Computed values

Cu(iPr-amd) + O → Cu(CH$_{3}$CH(CH$_{2}$)NC(CH$_{3}$)NCH(CH$_{3}$)CH$_{3}$) + OH in the gas phase (iPr-amd: N,N'-diisopropylacetamidinate) was studied in ωB97X-D3(BJ), where its length of the first reactant's carbon–hydrogen bond undergoing reaction equals 1.10 angstrom, its first-reactant Mayer bond order for the C–H bond that undergoes reaction equals 0.97, its Cu Hirshfeld charge (first reactant) equals 0.36 e and its reaction-centre C charge in the first reactant by Hirshfeld partitioning equals -0.13 e.

the reaction Al(C$_{2}$H$_{5}$)$_{3}$* → Al(C$_{2}$H$_{5}$)$_{2}$* + C$_{2}$H$_{5}$* on Al/Sc-terminated Al$_{3}$Sc(111) precovered with 2.5 (Cp) per nm² (2.03 nm² of surface per periodic cell) was studied in optB88-vdW//rev-vdW-DF2 (remark: the same calculation in rev-vdW-DF2 missed its lab check on clean surfaces' barriers; the clean surface's cell may differ in width), where its E$_{TS}$(covered) − E$_{TS}$(clean), both relative to the gas phase equals 0.41 eV.

Within HSE06 on r2SCAN geometries, an O atom (bonded to 1 In and 2 Zn; 3.82 Å from the defect) at interstitial H (charge +1; as a hydroxyl; nearest metals In at 2.5 Å, In at 2.5 Å, In at 2.8 Å, In at 3.0 Å and In at 3.3 Å) in amorphous In-Ga-Zn oxide (In:Ga:Zn = 4:1:1) (remark: such values missed their lab check; a learned potential made the glass) is found to have a C_Q(¹⁷O) of 5.75 MHz.

As on Si's site next to interstitial N in diamond cubic Si (space group Fd-3m) (net spin 0 μB at charge +2 and 1 μB at charge +1) was studied in r2SCAN (remark: one charge is never the lowest (negative U); the pair isn't bound at some charges; one charge would lose its carrier to a band; such barriers missed their lab check, and real ones can be far lower), where its classical h⁺ capture barrier (CCD curve crossing, q$_{initial}$ = +1) equals 0.04 eV and its E$_{b}$ (Marcus), hole capture, q = +1 equals 0.04 eV.

Within RPBE on rescaled rev-vdW-DF2 geometries, diffusion of F toward the bulk at the Si/Ti-terminated Ti$_{5}$Si$_{3}$(0001) surface (starting at the energetically preferred surface site and ending at the preferred site in the first 2.15 Å below the surface, 2.1 F atoms/nm²) (remark: not checked against measurements; not fully relaxed) is found to have an overall ΔE‡ (no ZPE correction) of 2.03 eV.

Within r2SCAN+rVV10, tetragonal Hf$_{0.5}$Zr$_{0.5}$O$_{2}$:Sr,W (P42/nmc, 3.12% Sr and 3.12% W relative to all cations) (fully relaxed, single Hf$_{15}$Zr$_{15}$SrWO$_{64}$ SQS) (remark: not checked against measurements) is found to have a shortest edge length of the pseudo-cubic unit cell of 5.078 angstrom, a middle pseudocubic lattice parameter of 5.092 angstrom and a largest pseudocubic lattice parameter of 5.204 angstrom.

One Cl2 molecule in a-TiSi$_{2}$O$_{6}$ (at one cell's bottleneck, in a ring of 1 Ti, 5 Si and 6 O atoms, centred 1.86 Å from the nearest atom of the undisturbed glass, closest contact Cl to O 2.69 Å) was studied in transition-state theory on r2SCAN+rVV10 (remark: not checked against measurements; a learned potential made the glass; may hold only below about 10^3 Pa; for the intact gas, which may also react with the glass; uncertain by an order of magnitude or more; a real film may be far more permeable), where its decadic logarithm of the gas permeability coefficient in mol·m⁻¹·s⁻¹·Pa⁻¹ for that cell at infinite dilution and 25 °C equals -50.2.

Within r2SCAN+rVV10 with spin–orbit coupling, Nb on Mo's site beside P on S's site in free-standing monolayer 2H-MoS2 (remark: such values missed their lab check) is found to have a (0/-1) CTL above the VBM of 0.57 eV, a (0/-1) CTL below the CBM of 1.16 eV, an ε(0/-1) vs. vacuum of -5.55 eV, a (-1/-2) CTL above the VBM of 1.66 eV, a (-1/-2) CTL below the CBM of 0.07 eV and an ε(-1/-2) vs. vacuum of -4.47 eV.

The reaction Hf(SCH3)3* + F* + CH3SH(g) → Hf(SCH3)4* + HF(g) at a top Hf atom (originally bonded to 6 F) on (100) HfF$_{4}$ (simulation cell with a 1.52 nm² cross-section parallel to the surface) was studied in HSE06-D3(BJ)//r2SCAN+rVV10 (remark: not checked against measurements; a state may be metastable), where its ΔE$_{uptake}$ of the ligand equals 0.95 eV.

the fourth intermediate in the aqueous cleavage of the Ge-O bond of GeF3-OSi(OH)3 (a cluster model of a silicate of Ge) by HF with H3O⁺ (3 further explicit waters, etchant at 1 mol/L, its parts already together, associative path; at this point: adduct) was studied in B3LYP-D4/C-PCM, where its germanium–oxygen separation along the bond to the leaving group equals 2.038 angstrom.

the polar orthorhombic Pca21 phase of ZrO$_{2}$ codoped with nitrogen on 3.12% and chlorine on 3.12% of the anion sites (relaxed lattice, Zr$_{32}$O$_{60}$N$_{2}$Cl$_{2}$ simulation cell) was studied in LDA (remark: not checked against measurements), where its polycrystalline bulk modulus in the Hill approximation equals 215 GPa and its Hill average of the shear modulus, μ$_{H}$ equals 104 GPa.

the reaction Ir(Me-amd)(CO)2* → Ir(Me-amd)(CO)* + CO* on Ir(111) precovered with 7.4 Si per nm² (1.61 nm² cell, Me-amd: N,N'-dimethylacetamidinate) was studied in optB88-vdW//rev-vdW-DF2 (remark: the same calculation in rev-vdW-DF2 missed its lab check on clean surfaces' barriers; the barrier may be far too high, as the path may not begin at the reactant's lowest pose; it binds differently on the clean surface), where its E$_{TS}$(covered) − E$_{TS}$(clean), both relative to the gas phase equals 1.99 eV.

Within PBEsol on HSE06 geometries, the Mg–Nb complex (MgHf–NbHf) in monoclinic hafnium oxide (space group P2$_{1}$/c, no. 14) (charge -2, spin 1/2, about C1 symmetry, nucleus: Hf with 7 O at 2.06 to 2.27 Å, 3.28 Å from the atom with the most spin) is found to have a site spin magnetisation (Voronoi-cell integration) of 0.001 electrons.

The Si–Ti complex (SiN–TiSi) in beta-silicon nitride (q = +1, N site (3 × Si, 1.73 Å)) was studied in r2SCAN (remark: such values missed their lab check), where its initial-state N 1s core-level binding energy shift relative to the pristine crystal for an atom 3.4 Å from the defect center (higher value of 2 inequivalent site types at that distance) equals 1.11 eV, its initial-state chemical shift of the nitrogen 1s binding energy for one atom 3.6 Å from the centre of the defect, referenced to the perfect lattice equals 0.41 eV and its initial-state chemical shift of the nitrogen 1s binding energy for one atom 4.0 Å from the centre of the defect, referenced to the perfect lattice equals 0.42 eV.

Within ωB97M-V/SMD//B3LYP-D4, the aqueous cleavage of the Si-O bond of Si(C(CH3)3)(OH)2-OSiH3 (a cluster model of a low-k film or a silane's monolayer) by water (3 further explicit waters, in pure water, associative path) (remark: this method missed its lab check; the change with temperature is unreliable) is found to have a Gibbs free energy barrier at 80 °C (largest rise from the reactants or any preceding minimum) of 130.3 kJ mol⁻¹, a per-bond log10 TST rate (rate in s⁻¹) in water alone at T = 80 °C of -6.4, a Gibbs free energy barrier at 160 °C (largest rise from the reactants or any preceding minimum) of 146.4 kJ mol⁻¹ and a per-bond log10 TST rate (rate in s⁻¹) in water alone at T = 160 °C of -4.7.

Within PBEsol on HSE06 geometries, As on Ge's site in rutile GeO2 (space group P42/mnm) (charge 0, spin 1/2, about D2h symmetry, nucleus: O with 3 Ge at 1.88 to 1.89 Å, 4.35 Å from the atom with the most spin, mean of 2 alike) (remark: this charge is never the stable one) is found to have a ¹⁷O isotropic hyperfine coupling constant of -20.8 MHz, an electron–nuclear dipolar coupling constant T for ¹⁷O (A∥ = A$_{iso}$ + 2T) of -1.98 MHz, a ¹⁷O quadrupolar coupling constant C$_{Q}$ of 7.78 MHz and a site spin magnetisation (Voronoi-cell integration) of 0.013 electrons.

A surface Si atom (bonded to 4 Ni and Si, and to N of the adsorbate; 0.1 Å above the adsorbate-free surface's top heavy atom; one of 2 alike) beside intact adsorbed Zr(NMe2)4 on clean (010) face of orthorhombic NiSi (Pnma, shortest axis b) (coverage 0.44 × 10¹⁴ cm⁻²) was studied in r2SCAN on r2SCAN+rVV10 geometries (remark: the thin slab distorts; the surface is metastable, as it has a lower form; partly dissociated, with a bond stretched by over 18%), where its net Bader charge of the silicon atom in the ground state equals 0.86 e, its atoms-in-molecules (AIM) charge on Si with the core vacancy present and its charge counted equals 0.13 e and its spread of the Si 2p3/2 initial-state shifts across like atoms (highest minus lowest) equals 0.06 eV.

Within r2SCAN on HSE06 geometries, Ni on Ti's site in rutile TiO2 (space group P42/mnm) (charge +2, spin 1, about Cs symmetry, nucleus: O with 1 Ni at 1.87 Å and 2 Ti at 1.92 to 2.09 Å, 2.62 Å from the atom with the most spin) (remark: a lower, rearranged state exists; the ground state is unsure; in a test radical the isotropic part was over 25% off the all-electron value) is found to have a ¹⁷O isotropic hyperfine coupling constant of -4.88 MHz and an electron–nuclear dipolar coupling constant T for ¹⁷O (A∥ = A$_{iso}$ + 2T) of -1.65 MHz.

adsorbed NO on clean In$_{0.5}$Ga$_{0.5}$As(110) (molecular adsorbate, areal density 0.69 nm⁻²) was studied in ωB97M-V//r2SCAN+rVV10 (remark: the same calculation in r2SCAN+rVV10 missed its lab check; the alloy is an ordered stand-in; a bond of the surface opens), where its ΔE$_{ads}$ (negative means binding) equals -0.22 eV.

An In atom (bonded to 6 O; to 5 O without the defect; 2.75 Å from the defect) at interstitial H (charge -1; as a hydroxyl; nearest metals In at 2.5 Å, In at 2.7 Å, In at 2.7 Å, In at 2.7 Å and In at 2.8 Å) in amorphous In-Ga oxide (In:Ga = 2:1) was studied in LAK on r2SCAN geometries (remark: such values missed their lab check, which had only other elements; a learned potential made the glass; metals trap two of the electrons, and in HSE06 such forms are almost never as stable as charge +1; includes a lasting rearrangement of the glass), where its nuclear quadrupole interaction constant C_Q(¹¹⁵In) equals -81 MHz.

The band of the umbrella of CH3 bonded to In (2 modes per cell) at the reacting site after the step InMe3 → InMe2* + Me* on clean Ru(0001) (cell covering 1.0 square nanometres) was studied in PBEsol (remark: not checked against measurements; the product may have lower forms), where its integrated IR absorption intensity per cell, polarised along the surface normal equals 12 km/mol.

The Sc–Sc complex (ScZr–ScZr) in monoclinic zirconia (charge -1, spin 1/2, about C1 symmetry, nucleus: O with 3 Zr at 2.05 to 2.20 Å, 2.72 Å from the atom with the most spin) was studied in DD-PBE0 on HSE06 geometries (remark: this charge is never the stable one), where its ¹⁷O isotropic hyperfine coupling constant equals -9.70 MHz, its electron–nuclear dipolar coupling constant T for ¹⁷O (A∥ = A$_{iso}$ + 2T) equals -8.83 MHz, its ¹⁷O quadrupolar coupling constant C$_{Q}$ equals -1.36 MHz and its site spin magnetisation (Voronoi-cell integration) equals 0.050 electrons.

Within HSE06 on r2SCAN geometries, an O atom (neighbours Ga at 1.86 Å (which has 4 O), Ga at 1.89 Å (4 O), Ga at 2.06 Å (4 O); H at 2.28 Å; 2.28 Å from the defect) at interstitial H (charge -1; as H on metal; nearest metals Ga at 1.7 Å, Ga at 1.8 Å, Ga at 2.6 Å, Zn at 2.7 Å and In at 3.1 Å) in amorphous In-Ga-Zn oxide (In:Ga:Zn = 1:4:1) (remark: such values missed their lab check; a learned potential made the glass; usually not the lowest form at this charge) is found to have a C_Q(¹⁷O) of 5.58 MHz and an electric-field-gradient (EFG) asymmetry η of 0.33.

Sn substituting for Al at a c-type threading screw dislocation (TSD) in hexagonal aluminum nitride (AlN) (space group P6$_{3}$mc, no. 186) (screw dislocation, b = [0001], line parallel to b, lowest-energy core configuration found, 1 defect per 10.0 Å of dislocation length) was studied in HSE06 on r2SCAN geometries (remark: the same calculation in r2SCAN missed its lab check in Si), where its defect–dislocation interaction energy at defect charge q = +1, with attraction counted as positive equals 1.49 eV and its defect–dislocation interaction energy at defect charge q = -1, with attraction counted as positive equals 4.59 eV.